When a (11-20)-oriented Ti2TaNbC3 surface in No. 160 (7.7 Å thick) is calculated with r2SCAN, the work function φ is 3.42 eV. We ran r2SCAN+SOC on a neutral As antisite on the Pt site (As_Pt) in PtSbAs in No. 198 (supercell size: 48 atoms, reference: pure elements) (remark: doubtful: it includes the strain energy of another functional's geometry) and found that its E_f is 2.89 eV. We ran r2SCAN+SOC on a (100)-oriented BaSrMgAs2 surface in No. 36 (9.0 Å thick) (remark: doubtful: it includes the strain energy of another functional's geometry) and found that its surface formation energy is 0.88 J m⁻². We ran OFR2 on Sr2Pt6BP in No. 166 and found that its density of states N(E) averaged over approximately EF ± 0.4 eV is 0.366 states/eV per atom. When LiGeBiTe3 in P3m1 is calculated with LAK, the calculated band gap Eg is 1.10 eV. We ran HSE06 on the (11-20) surface of LuScO3 (lutetium scandium oxide) in No. 194 (3.5 Å thick) and found that its ionization potential is 6.57 eV. When an Ag substitutional on Mg (Ag_Mg) in MgLaPt in No. 129 (on 1 of 8 sublattice sites) is calculated with PET-OMat-S (machine-learned potential), the energy of substitution is -0.05 eV. When Nb substituting for Hf in Hf2PSe2 in R-3m (1 in 14) is calculated with r2SCAN+D3(BJ), the density of states N(E) averaged over approximately EF ± 0.4 eV is 0.254 states/eV per atom. When a (11-20)-oriented AcCuF6 surface in No. 166 (3.6 Å thick) is calculated with PBEsol, the surface formation energy is 0.40 J m⁻². When a Ta substitutional on Y (Ta_Y) in cubic Laves phase YCo2 in No. 227 (on 1 of 8 sublattice sites) is calculated with r2SCAN, the energy of substitution is 0.78 eV. When a Ga substitutional on Fe (Ga_Fe) in alpha-BFO (on 1 of 8 sublattice sites) is calculated with PBEsol+DMFT, the largest lasting magnetic moment of any d shell in the paramagnetic regime is 4.693 μ_B and the largest instantaneous d-shell moment m_inst is 4.721 μ_B. We ran PET-MAD-S 1.6 (machine-learned potential) on a (110)-oriented IrGe surface in No. 62 (9.0 Å thick) and found that its surface formation energy is 1.87 J m⁻². When the neutral Ni vacancy (V_Ni) in CaNi3Al2 in No. 191 (supercell size: 36 atoms, reference: pure elements) is calculated with SevenNet-0 (machine-learned potential), the E_f is 1.43 eV. We ran r2SCAN on a (11-20)-oriented Ba3Ca surface in No. 187 (8.4 Å thick) and found that its average distance from each atom to its closest neighbor is 4.194 angstrom, its separation of the film's two opposite outermost atomic planes is 7.379 angstrom and its shortest interatomic distance is 3.970 angstrom. We ran SevenNet-l3i5 (machine-learned potential) on Be substituting for Zn in ZnAl2O4 spinel in Fd-3m (1 in 8) and found that its energy of substitution is -1.78 eV. When MgPtPd4 in No. 65 is calculated with HISS, the density of states N(E) averaged over approximately EF ± 0.2 eV is 0.620 states/eV per atom. We ran LDA on the neutral F interstitial (F_i) in K4H2ClBr in No. 10 (periodic cell with 32 atoms) and found that its calculated largest spacing between adjacent energy levels near the Fermi level is 2.800 eV and its calculated highest occupied to lowest unoccupied eigenvalue gap is 0.000 eV. When a P substitutional on N (P_N) in Ca2PtAuN in No. 123 (on 1 of 8 sublattice sites) is calculated with PBEsol, the energy of substitution is 1.11 eV. When the (0001) surface of BaPb3 in R-3m (5.7 Å film) is calculated with LDA (remark: doubtful: it includes the strain energy of another functional's geometry), the surface formation energy is 0.45 J m⁻². We ran SevenNet-l3i5 (machine-learned potential) on the neutral Cu interstitial (Cu_i) in TiMoSeTe3 in No. 2 (supercell size: 24 atoms, reference: pure elements) (remark: doubtful: it includes the strain energy of another functional's geometry) and found that its E_f is 0.63 eV. When MgZnSiO4 in No. 8 is calculated with WC (remark: doubtful), the hole effective mass (harmonic mean over directions) is 3.344 m_e. When a (10-11) thin film of Ta6Mo (approximately 8 Å thick, {653} in cubic notation, with vanadium replacing the outermost tantalum) is calculated with HSE06 (remark: doubtful: this k-mesh is coarse for a metal), the work function φ is 4.10 eV. We ran r2SCAN on a Hg substitutional on Al (Hg_Al) in 3R-copper(I) aluminate (on 1 of 7 sublattice sites) and found that its net spin magnetic moment per cell is 1 μ_B and its largest single-site spin moment (m_max) is 0.131 μ_B. When a Cd substitutional on In (Cd_In) (12-fold site) in Ag7Cu2In3 in No. 6 (on 1 of 9 sublattice sites) is calculated with HSE06, the energy of substitution is 0.07 eV.